Simulation summary

bare Mo(110) surface, reaction C2H5O* + H2O → EtOH + OH* at a full inhibitor layer of ethanol (bound by EtOH → C2H5O* + ½ H2; 5.9 per nm²), 1.54 nm² slab cell, gas phase at 10 Pa / transition-state theory on r²SCAN+rVV10 (remark: this method missed its lab check on layers' densities and losses; a barrierless path may exist; the reference surface relaxed to a lower form) / log10 of the reverse rate constant in s⁻¹ (250 °C) 12.7 / log10 of the reaction probability per collision (250 °C) -1.7
a-HfO2 with a surface OH coverage of 6.7 per nm², reaction [C4H9S]* + HfI4 → I* + [C4H9S]HfI3 at a full inhibitor layer of butanethiol (bound by BuSH + OH* → C4H9S* + H2O; 3.3 per nm²), 1.19 nm² slab cell, gas phase at 10 Pa / transition-state theory on ωB97M-V//r²SCAN+rVV10 (remark: not checked against measurements; from a constrained structure, not a true saddle; in the adsorbed product the ligand only bridges to the surface; one patch of a glass that a learned potential made; with estimated vibrations) / log10 of the reverse rate constant in s⁻¹ (250 °C) 8.9
bare Ru(0001) surface, reaction RuCp2 → C10H9Ru* + H* (by C-H scission; RuCp2 = bis(cyclopentadienyl)ruthenium) at a full inhibitor layer of (dimethylamino)trimethylsilane (bound by SiMe3(NMe2) → SiC5H14N* + ½ H2; 1.9 per nm²), 1.57 nm² slab cell, gas phase at 10 Pa / transition-state theory on r²SCAN+rVV10 (remark: not checked against measurements; an unconfirmed saddle; the inhibitors move aside, over an unknown barrier; with estimated vibrations) / log10 of the reverse rate constant in s⁻¹ (250 °C) 4.6 / log10 of the reaction probability per collision (250 °C) 0.0
bare W(110) surface, reaction MoF6 → MoF5* + F* at a full inhibitor layer of acetic acid (bound by AcOH → C2H3O2* + ½ H2; 7.4 per nm²), less one molecule per cell,, 1.48 nm² slab cell, gas phase at 10 Pa / transition-state theory on optB88-vdW//r²SCAN+rVV10 (remark: not checked against measurements; a product has no bond to the surface, and might desorb; each molecule is taken to wait as the bound ion; with estimated vibrations) / log10 of the reverse rate constant in s⁻¹ (400 °C) 1.5
amorphous Al2O3 (7.2 OH/nm²) after the reaction Mo(C6H6)2 → Mo(C6H6)* + C6H6, reaction Mo(C6H6)* + H2 → Mo(H2)* + C6H6 (with the co-reactant's H-H bond parted), 1.11 nm² slab cell, gas phase at 10 Pa / transition-state theory on HSE06-D3(BJ)//r²SCAN+rVV10 (remark: not checked against measurements; a higher saddle may lie on the way; a lower path may exist; a spin crossing wasn't calculated; an upper limit; its electronic state is in doubt; one patch of a glass that a learned potential made; the adsorbed product is no minimum; the precursor's own reaction is doubtful; the products lie above the transition state; the slab has a lower form) / log10 of the reverse rate constant in s⁻¹ (250 °C) 8.2
clean TiN(100), reaction MoCl5 → MoCl5* (between the inhibitors) at a full inhibitor layer of benzotriazole (bound by benzotriazole → C6H4N3* + ½ H2; 5.0 per nm²), less one molecule per cell,, 1.78 nm² slab cell, gas phase at 10 Pa / transition-state theory on rev-vdW-DF2//r²SCAN+rVV10 (remark: not checked against measurements; from a constrained structure, not a true saddle; the top may be a constrained point on the way into the layer; with estimated vibrations) / log10 of the reverse rate constant in s⁻¹ (400 °C) 2.1
bare Cu(111) surface, reaction HfCp(NMe2)3 → C11H22HfN3* + H* (by C-H scission; HfCp(NMe2)3 = (cyclopentadienyl)tris(dimethylamido)hafnium) at a full inhibitor layer of pyrrole (bound by pyrrole → C4H4N* + ½ H2; 4.0 per nm²), 1.48 nm² slab cell, gas phase at 10 Pa / transition-state theory on rev-vdW-DF2//r²SCAN+rVV10 (remark: not checked against measurements; a product has no bond to the surface, and might desorb; an unconfirmed saddle; the inhibitors move aside, over an unknown barrier; with estimated vibrations) / log10 of the reverse rate constant in s⁻¹ (250 °C) 7.0